First-principles data

LAK on r2SCAN geometries run on amorphous multicomponent oxide with In, Ga and Zn cations in a mole ratio of 1:1:4, metal atom (of those within 4 Å) whose 1s level changes most at interstitial H (charge +1) (remark: such values missed their lab check; a learned potential made the glass; some sites include a lasting rearrangement of the glass) finished: ⁷¹Ga nuclear quadrupole coupling constant C_Q (largest absolute value, 4 sites with Ga in that position) = 23.0 MHz, 1σ spread of the ⁷¹Ga NQCC (C_Q, absolute value) across 4 Ga-occupied sites = 6.4 MHz
DFT-PBEsol run on SiO2(101) (α-cristobalite, 4.9 single silanols/nm²), band of the antisymmetric Hf-Cl stretch of Cl bonded to Hf (one mode per cell) at the reacting site after the step Ta-O-H* + HfCl4 → Ta-O-HfCl3* + HCl (earlier: TaCl5 binds at O-H and loses Cl as HCl, then H2O replaces the grafted group's Cl with OH, releasing HCl (four times)), lateral cell size 1.6 nm² (remark: not checked against measurements; the product may have lower forms; less sure, as it couples to atoms that were held) finished: absolute IR intensity A per cell (E-field perpendicular to the surface) = 2.6 km/mol
rev-vdW-DF2 run on atomic I adsorbed on Ru(0001) precovered with 1.9 (EtCp) per nm², 1.59 nm² cell finished: minimum bond length from adsorbed-species iodine to surface ruthenium = 2.77 Å
RPBE//rev-vdW-DF2 run on C2H2* → 2 CH* over Al–Co-terminated CoAl(110) bearing 4.4 AlCl per nm², simulation cell of 0.91 nm² in the surface plane (remark: the barrier may be too high, as the path starts above the reactants' lowest state) finished: activation energy (Ea) relative to the adsorbed reactant state = 1.77 eV, reverse barrier height, Eb,rev, from products at infinite separation on the surface = 1.43 eV, ETS(covered) − ETS(clean), both relative to the gas phase = 0.24 eV
HSE06 + one-dimensional multiphonon theory run on cubic Sc2O3 in Ia-3, interstitial H, net spin 1 μB at charge 0 and 0 μB at charge -1 (remark: one charge is never the lowest (negative U); such values missed their lab check badly, and real capture can be far faster) finished: direct multiphonon-emission cross section for conduction-band electron capture at 300 K, q = 0 = 6.1e-23 cm², direct multiphonon-emission cross section for conduction-band electron capture at 150 K, q = 0 = 9.3e-24 cm², direct multiphonon-emission cross section for conduction-band electron capture at 450 K, q = 0 = 4.9e-22 cm², nonradiative electron capture coefficient at 300 K, direct multiphonon emission, for a center initially in charge state 0 = 7e-16 cm³/s, Ea of the electron capture cross section around 300 K, defect initially in charge state 0 = 0.11 eV
r2SCAN+rVV10 run on wurtzite-phase Zn0.67Mg0.33O with an uncompensated oxygen vacancy concentration of 4.17% of O sites, stress-free, single Zn32Mg16O46 special quasirandom structure, collective polarization reversal through the hexagonal-BN-like intermediate (remark: not checked against measurements) finished: ferroelectric switching barrier = 55.5 meV per formula unit, ΔE between final and initial polarization states, E_final − E_initial, with dopants kept on their original sites = -0.2 meV per formula unit, spontaneous polarization Ps (half the switched charge along c) = 82.9 μC/cm²
harmonic transition-state theory on optB88-vdW//rev-vdW-DF2 run on bond-breaking step MoO2Br2* → MoOBr2* + oxygen adatom on molybdenum (110) with a preadsorbed NH density of 10.7 nm⁻², simulation cell of 1.12 nm² in the surface plane (remark: the same calculation in rev-vdW-DF2 missed its lab check on clean surfaces' barriers; the layer rearranges into a higher form than its reference, and a lower one may exist; the barrier may be far too high, as the path may not begin at the reactant's lowest pose; may be too fast, as any rise to the separated fragments isn't counted) finished: log10(kf/s⁻¹) at 200 °C = -0.5, log10(kf/s⁻¹) at 300 °C = 1.8, log10(kf/s⁻¹) at 400 °C = 3.4
DFT-r2SCAN run on amorphous In-Ga mixed oxide with a molar In-to-Ga ratio of 3:1, O atom (bonded to 2 In and 2 Ga; 3.87 Å from the defect) at interstitial H (charge +1; as a hydroxyl; nearest metals Ga at 2.2 Å, In at 2.6 Å, In at 3.0 Å, Ga at 3.1 Å and In at 3.2 Å) (remark: such values missed their lab check; a learned potential made the glass) finished: C_Q (e²qQ/h) of ¹⁷O = -2.25 MHz, η (EFG) = 0.88